Relaxed structures from a DFT study of one impact of a neutral 25 eV Ar atom on a rearranged form of amorphous Al2O3 with F; incident along the normal, aimed at a point 0.1 Å from the highest Al atom, on a line that passes 0.84 Å from F 1.3 Å above the top and 0.10 Å from Al at the top

They can include metastable forms, forms that only their symmetry keeps from distorting, and reference structures, such as a clean host or a free molecule. Many lattices were held, and may come from another functional. Learned potentials proposed many of the starting structures, and made any amorphous part.

A slab after an impact (72 Al, 16 F, 12 H and 106 O atoms), relaxed in r2SCAN with the first 60 atoms held:
206
Lattice="10.2898 10.699 0 -10.437 10.699 0 0 0 25.4" pbc="T T F"
H 0.559 4.656 2
H 0.485 15.355 2
H -0.83 11.412 2.198
H 9.533 11.412 2.198
H -4.731 10.403 2.731
H 5.632 10.403 2.731
O 0.467 5.129 2.829
O -0.616 10.666 2.761
O 9.748 10.666 2.761
O 0.393 15.828 2.829
H -1.147 6.821 3.071
H -1.221 17.52 3.071
O -5.282 10.394 3.52
O 5.081 10.394 3.52
H -4.587 14.024 3.611
H 5.776 14.024 3.611
O -1.696 6.339 3.703
H -9.363 10.731 3.696
H 1 10.731 3.696
O -1.77 17.038 3.703
O -0.469 2.857 3.856
O -3.055 9.059 3.923
O 7.309 9.059 3.923
O -0.542 13.556 3.856
O -3.043 11.811 4.008
O 7.321 11.811 4.008
O -5.227 13.43 4.013
O 5.137 13.43 4.013
O 2.407 3.369 4.13
Al -0.915 4.684 4.081
Al 1.776 5.05 4.104
O 2.843 6.349 4.106
Al -1.723 10.293 4.097
Al 8.641 10.293 4.097
O 2.334 14.068 4.13
Al -0.988 15.383 4.081
Al 1.702 15.749 4.104
O 2.77 17.048 4.106
O -8.729 11.228 4.281
O 1.634 11.228 4.281
Al 1.059 2.227 4.485
Al 0.985 12.926 4.485
O -2.481 4.029 4.639
Al -4.743 11.76 4.626
Al 5.621 11.76 4.626
O -2.555 14.728 4.639
O -0.754 8.793 4.656
O -0.828 19.492 4.656
Al -1.891 2.212 4.85
Al -4.665 9.097 4.78
Al 5.698 9.097 4.78
Al -1.964 12.911 4.85
Al -2.292 7.673 4.858
Al -2.366 18.371 4.858
O -6.587 9.044 5.201
O 3.776 9.044 5.201
O 0.419 4.942 5.326
Al -6.573 13.875 5.336
Al 3.79 13.875 5.336
O 0.345 15.641 5.326
Al -7.211 7.392 5.427
Al 3.14 7.4 5.422
O -1.024 11.425 5.444
O 9.354 11.423 5.419
Al -7.421 10.638 5.48
Al 2.938 10.638 5.487
O -6.416 12.07 5.482
O 3.951 12.067 5.48
O -3.999 7.593 5.633
O 6.394 7.599 5.636
O -4.459 10.424 5.982
O 5.931 10.429 5.993
Al -3.478 4.106 6.138
Al -0.102 18.991 6.132
O 0.879 2.324 6.237
Al -0.046 8.312 6.155
O 0.799 13.024 6.231
O -5.287 14.842 6.209
Al -3.544 14.791 6.156
O 5.066 14.842 6.212
O 1.606 7.669 6.346
O -1.301 7.114 6.423
O -1.352 17.798 6.422
O 1.541 18.357 6.355
O 2.731 4.176 6.473
O 7.628 13.255 6.542
O 2.661 14.833 6.527
O -2.729 13.24 6.572
Al 0.99 4.024 6.734
O -6.255 6.676 6.717
O 4.149 6.698 6.675
Al 0.912 14.7 6.745
Al 0.272 0.64 6.762
Al 0.207 11.361 6.822
O -8.379 10.671 6.975
O 1.996 10.682 6.983
O -3.11 5.514 7.115
O -3.175 16.202 7.14
O -0.374 9.64 7.236
O -0.459 20.323 7.206
Al -4.493 6.857 7.299
Al 5.885 6.898 7.291
Al 3.969 5.014 7.497
Al 3.908 15.65 7.554
Al -1.478 5.905 7.679
Al -4.448 10.116 7.719
Al 5.967 10.216 7.75
Al -1.549 16.604 7.679
O -0.216 4.605 7.909
O -0.301 15.291 7.944
Al -2.207 12.281 7.974
Al 8.159 12.503 8.046
Al 1.955 7.317 8.062
Al 1.936 17.981 8.059
O -0.429 1.356 8.25
O -4.091 8.386 8.3
O 6.346 8.45 8.285
O -0.512 12.054 8.288
F -6.289 13.939 8.329
O -3.139 10.948 8.422
F 4.202 13.934 8.443
O 2.476 5.695 8.516
O 7.213 11.167 8.463
O 2.392 16.355 8.567
O -5.175 5.732 8.682
O 5.191 5.756 8.658
O 0.304 7.547 8.735
Al -7.786 10.435 8.697
Al 2.601 10.472 8.702
O -5.905 10.614 8.681
O 4.498 10.625 8.718
O 0.288 18.228 8.775
O -7.57 8.582 8.927
O 2.794 8.59 8.916
Al -0.333 9.259 8.924
Al -0.39 19.893 8.869
F -2.077 3.208 9.081
F -2.617 13.456 9.278
O 2.362 12.153 9.442
O -1.672 5.908 9.491
O -8.106 12.133 9.458
O -1.68 16.678 9.486
O -9.479 10.214 9.569
O 0.936 10.203 9.624
Al 0.499 1.226 9.798
Al -0.567 4.387 9.752
Al -6.88 13.308 9.817
Al -0.426 15.265 9.791
Al 3.571 13.295 9.937
Al -3.334 8.456 9.968
Al 7.047 8.498 9.969
O -1.591 19.335 10.044
F 0.548 3.037 10.072
O -1.543 8.602 10.056
F 0.378 13.737 10.053
Al 0.629 11.859 10.225
Al 2.371 5.431 10.285
Al 2.367 16.157 10.343
Al -5.251 5.776 10.444
Al 5.086 5.839 10.408
Al -0.345 7.075 10.417
Al -5.469 10.723 10.449
O 0.654 5.549 10.511
Al 4.915 10.722 10.497
Al -0.388 17.866 10.49
O 3.43 4.122 10.656
O -3.842 6.938 10.737
O 6.521 6.971 10.703
Al -7.472 8.371 10.71
Al 2.878 8.361 10.699
O -5.595 12.497 10.709
O 3.438 14.867 10.691
O 0.664 16.349 10.659
O -3.875 9.968 10.838
O 6.556 10.029 10.791
O 3.534 6.7 10.88
O -1.202 11.687 10.872
O 4.865 12.488 10.86
Al -2.007 13.225 10.947
O 3.496 17.435 10.899
O -0.862 1.157 11.01
Al -2.74 16.302 10.996
Al -2.652 5.557 11.07
O -1.602 14.874 11.13
F 1.181 7.981 11.219
O 3.739 9.714 11.226
O -6.705 9.796 11.192
O -4.268 15.259 11.185
O -1.513 4.153 11.302
O -4.167 4.539 11.263
F 1.103 18.785 11.264
Al 7.925 10.94 11.558
Al -2.586 10.885 11.717
F 1.209 12.04 11.807
Al -4.761 13.627 11.844
F -1.41 6.685 11.854
O -3.299 12.592 11.922
Al 5.828 13.571 11.946
F -1.504 17.381 11.86
Al -1.354 2.587 12.049
O 7.296 12.559 12.089
F 8.454 9.895 12.726
F -2.22 10.077 13.098
F -5.48 13.824 13.309
F -0.476 2.626 13.44
F 5.194 13.785 13.459
